Simulation summary

crystal  case  theory  remark  ΔBE(Ga 2p) relative to the Ga mean in the defect-free film [eV]
amorphous InGaZnO4 of low density (5.53 g/cm³)  Ga atom (neighbours O at 1.84, 1.84 and 1.86 Å; H at 1.63 Å; nearest metal In at 3.04 Å; 1.63 Å from the defect) at an O vacancy holding two H (charge 0; as two H on metals; the missing O was bonded to 2 In, 1 Ga and 1 Zn; nearest metals Ga at 1.7 Å, Zn at 2.1 Å, In at 2.5 Å, In at 2.8 Å and Ga at 2.9 Å)  HSE06 ΔSCF on r2SCAN geometries  not checked against measurements; a learned potential made the glass  0.48